According to DFT (PBEsol), the (1 1 0) face of Fe2HfGe (Fm-3m, #225) (8.4 Å film) has a net spin moment of 0.16 μ_B/atom.

At the DFT (PBEsol) level, a neutral Sc-on-Zr antisite in Sc2ZrZn (P4/mmm) (32-atom cell, from the pure elements) shows a formation enthalpy of 0.12 eV.

According to r2SCAN-L, O on the S site in Sc2SbS (R-3m, #166) (1 in 7) has a density of states N(E) averaged over approximately EF ± 0.4 eV of 0.462 states/eV per atom.

In experiments on undoped ZnSe (wurtzite, P63mc), the band gap is 2.8 eV (0 K, direct). At the RS-DDH level, Pt substituting for Zn in wurtzite ZnSe (P63mc) (1 in 18) (remark: doubtful) shows a computed widest gap in the density of states around EF of 1.151 eV.

At the DFT (PBEsol) level, vanadium on the Cr site in Ir5CrSc2B2 (P4/mbm, #127) (1 in 4) shows a substitution energy of -1.05 eV.

At the PET-OMAD-S+D3(BJ) (machine-learned potential) level, Ga2AlAs3 (C2) (remark: without LO-TO splitting) shows a highest-frequency Γ mode without LO–TO splitting of 365 cm⁻¹.

At the hybrid DFT (HSE06) level, the (110) surface of MgZrCo2 (Fm-3m) (8.6 Å film) shows a computed Eg of 0.00 eV.

According to BLYP, neutral antisite Sc on the Pd sublattice (4-fold site) in Pd3HfSc2Ge3 (Amm2, #38) (36-atom cell) has a density of states N(E) averaged over approximately EF ± 0.4 eV of 0.534 states/eV per atom.

According to hybrid DFT (HSE06), Co on the Ni site in ZnNiRhSc (F-43m, #216) (1 in 8) has a substitution energy of 0.64 eV.

According to DFT (PBEsol), the (0 0 1) face of Sc5S2 (C2/c, #15) (6.2 Å film) has a density of states N(E) averaged over approximately EF ± 0.2 eV of 1.433 states/eV per atom.

According to DFT (PBEsol), the (1 0 1) face of Ga2Zr2Hf (P4/mbm, #127) (11.5 Å film) has a computed Eg of 0.00 eV.

According to r2SCAN+SOC, Cu6Pt (I4/mmm, #139) has a density of states N(E) averaged over approximately EF ± 0.4 eV of 0.364 states/eV per atom.

According to optB86b-vdW, τ-manganese aluminum has a net spin moment of 1.18 μ_B/atom.

At the DFT (PBEsol) level, Al8Mo2Ti (Cm, #8) shows a density of states N(E) averaged over approximately EF ± 0.4 eV of 0.450 states/eV per atom.

According to DFT (PBEsol), the (1 0 0) face of Cs3H2F (I4/mmm, #139) (4.3 Å film) has a surface energy γ of 0.19 J/m².

According to DFT (PBEsol), the (10-10) face of GaRuU (P-62m, #189) (17.4 Å film) has a work function Φ of 3.50 eV.